Calculated properties

crystal & space group & system & method & result \\
\hline
orthorhombic Mg11ScB4N12 & Cmmm & middle pair & DFT-PBEsol & calculated largest gap near EF 0.276 eV; calculated energy of the lowest unoccupied state relative to the highest occupied state 0.000 eV \\
tetragonal Cu2InAlSe4(100) & I-42m & 14.2 Å film & DFT-HSE06 & calculated band gap Eg 1.2 eV \\